{"compound": "monoclinic HfO2", "system": "Si_Hf-Y_Hf complex, 0 charge state, S = 1/2, symmetry close to C1", "method": "DFT-HSE06", "remark": "a lower, rearranged state exists", "spin population summed over all Hf atoms [electrons]": -0.02, "spin population summed over all O atoms [electrons]": 1.02, "spin population summed over all Si atoms [electrons]": 0.00, "spin population summed over all Y atoms [electrons]": 0.00}